First-principles data

With DFT (PBEsol), we obtain for InGa2N3 (space group Cmc21) an energy of formation of -0.41 eV/atom.

Calculations on Mo3InTe3 (space group P6_3/m) with PET-OMAD-S (machine-learned potential) yield an energy of formation of -0.21 eV/atom.

Calculations on ordered In0.5Ga0.5As0.75Sb0.25 (space group R3m) with DFT (PBEsol) yield an energy of formation of -0.19 eV/atom.

Calculations on Be3Zn3Se3Te2S (space group P31m) with RPBE yield an energy of formation of -0.47 eV/atom.